- amorphous form of InGaZnO4, O atom (bonded to 1 In, 1 Ga and 1 Zn; 3.77 Å from the defect) at interstitial H (charge -1; as H on metal; nearest metals Zn at 1.8 Å, In at 2.0 Å, Ga at 2.8 Å, Ga at 3.1 Å and In at 3.2 Å): DFT (r2SCAN) (remark: not checked against measurements; a learned potential made the glass; usually not the lowest form at this charge; without the cell's charged background, about 0.2 eV higher per unit of positive charge; with the core hole its sign may differ) initial-state O 1s binding-energy shift (relative to its element's mean in the defect-free film) -0.56 eV, initial-state O 1s binding-energy shift (relative to the same atom without the defect) 0.05 eV